{"compound": "(11-20) VNbN2 surface", "space_group": "P-6m2", "system": "7.2 Å thick film", "method": "PET-MAD-S 1.6 (machine-learned potential)", "surface energy [J/m2]": 3.21}
{"compound": "(001) beta-SbO2 surface", "space_group": "C2/c", "system": "9.1 Å thick film", "method": "revPBE", "remark": "doubtful: it includes the strain energy of another functional's geometry", "surface energy [J/m2]": 1.01}
{"compound": "TaGe2", "system": "(0001) film, approximately 9 Å thick, with Al on the outermost Ge sites", "method": "PBEsol", "N(E) within ~0.2 eV of E_F [states/eV per atom]": 0.631}
{"compound": "Pt4Tl2Bi3I3", "space_group": "Cm", "system": "sheet, 2 layers", "method": "HSE06", "remark": "doubtful", "electron affinity [eV]": 3.80}
{"compound": "chalcopyrite CdSiAs2", "space_group": "I-42d", "method": "HSE06@PBE", "calculated E_g [eV]": 1.03, "experimental value": "band gap = 1.55 eV (chalcopyrite, at Γ)"}
{"compound": "(11-20) GaIn2As3 surface", "space_group": "P3m1", "system": "4.2 Å thick film", "method": "PBEsol", "surface energy [J/m2]": 0.46}
{"compound": "Ga2Pd2Sm", "space_group": "I4/mmm", "method": "LDA", "magnetization M [Bohr magnetons per atom]": 1.19}
{"compound": "(110) CsCl-type AuMg surface", "system": "6.9 Å thick film", "method": "PBEsol", "N(E) within ~0.2 eV of E_F [states/eV per atom]": 0.413}
{"compound": "(100) B27 TiSi surface", "system": "16.3 Å thick film", "method": "PBE", "work function φ [eV]": 2.94}
{"compound": "orthorhombic PtSi", "space_group": "Pnma", "system": "neutral antisite silicon on the platinum sublattice, in the platinum-rich limit, using a cell of 32 atoms", "method": "PET-MAD-S 1.6 (machine-learned potential)", "energy of formation [eV]": 4.26}
{"compound": "Ni12Pt2Pd", "space_group": "C2/m", "method": "EAM (force field)", "bulk elastic modulus [GPa]": 178}
{"compound": "(100) rutile-type SiO2 surface", "system": "6.3 Å thick film", "method": "PBEsol", "surface energy [J/m2]": 1.31, "experimental value": "SiO2 (amorphous): mean surface energy = 0.259 J/m² (296 K, surface in air, HF solution calorimetry)"}
{"compound": "YAgSb2", "space_group": "P4/nmm", "system": "(100) surface, 4.3 Å film", "method": "PBEsol", "remark": "doubtful", "N(E) within ~0.2 eV of E_F [states/eV per atom]": 0.196}
{"compound": "Sr3BaS4", "space_group": "Pm-3m", "method": "PET-MAD-S 1.6 (machine-learned potential)", "bulk elastic modulus [GPa]": 51}
{"compound": "(11-20) LaLi4Rb surface", "space_group": "P6/mmm", "system": "7.8 Å thick film", "method": "revPBE", "work function φ [eV]": 2.62}
{"compound": "SnGeBi4Te8", "space_group": "C2/m", "method": "r²SCAN+rVV10", "remark": "doubtful", "harmonic mean of the directional hole effective masses [m₀]": 0.376}
{"compound": "β-Sn3N4", "method": "PBEsol", "C33 [GPa]": 260.3, "C44 [GPa]": 32.70, "ν (Hill average)": 0.380, "empirical Vickers hardness estimate [GPa]": 4.583, "polycrystalline longitudinal elastic wave velocity v_l [km/s]": 5.137, "speed of sound (shear waves, polycrystal) [km/s]": 2.262, "experimental value": "Sn3N4 (γ, spinel, Fd-3m): Vickers hardness = 11 GPa"}
{"compound": "Ga10AlInP10As2", "space_group": "P1", "method": "PET-MAD-S 1.6 (machine-learned potential)", "formation energy per atom [eV per atom]": -0.35}
{"compound": "(110) Cu2NiPt surface", "space_group": "Pmm2", "system": "6.3 Å thick film", "method": "PBEsol", "N(E) within ~0.2 eV of E_F [states/eV per atom]": 1.339}
{"compound": "(110) NbAs surface", "space_group": "I41md", "system": "6.1 Å thick film", "method": "PBEsol", "work function φ [eV]": 3.90}
{"compound": "(100) Cu2LiP2 surface", "space_group": "I4/mmm", "system": "5.8 Å thick film", "method": "PBE", "work function φ [eV]": 4.15}
{"compound": "(11-20) CuPt-ordered Ga2PAs surface", "system": "7.8 Å thick film", "method": "HSE06@PBE", "ionization potential [eV]": 5.50}
{"compound": "GeSi2C2Sn", "space_group": "P3m1", "method": "r²SCAN+rVV10", "N(E) within ~0.4 eV of E_F [states/eV per atom]": 0.090}
{"compound": "Mg6SiGe2", "space_group": "Immm", "method": "PET-OMat-S (machine-learned potential)", "bulk elastic modulus [GPa]": 57}
{"compound": "MnCuO2", "space_group": "P-1", "system": "lithium substituting for copper, 1 out of 8", "method": "PBEsol", "cell spin magnetic moment [μ_B]": 0.000, "highest spin magnetic moment among all atomic sites [μ_B]": 3.030}
{"compound": "Fe2MoTi", "space_group": "P4/mmm", "method": "PET-OMat-S (machine-learned potential)", "bulk elastic modulus [GPa]": 196}
{"compound": "γ-GaSe", "space_group": "R3m", "system": "sheet, 2-layer slab", "method": "HSE06@PBE", "ionization potential [eV]": 5.87, "experimental value": "GaSe (phase not stated): ionisation energy = 5.4 eV"}
{"compound": "In3AlP2O10", "space_group": "P1", "method": "revPBE+D3(BJ)", "remark": "doubtful", "harmonic mean of the directional hole effective masses [m₀]": 2.766}
{"compound": "(10-10) wurtzite CuCl surface", "system": "16.6 Å thick film", "method": "PBE", "ionization potential [eV]": 5.15}
{"compound": "NbSTe", "space_group": "R3m", "system": "sheet, 2-layer slab", "method": "PBE+D3(BJ)", "mean NN distance [Å]": 2.575, "z_max − z_min of the atomic positions [Å]": 9.676, "average spacing between adjacent layers [Å]": 6.289}
{"compound": "Mg2SiSe6S", "space_group": "R3", "system": "sheet, 3-layer slab", "method": "PBE+D3(BJ)", "cleavage energy [J/m2]": 0.37}
{"compound": "VFe", "space_group": "Pm-3m", "system": "(110) surface, 6.1 Å film", "method": "PBE", "work function φ [eV]": 4.55}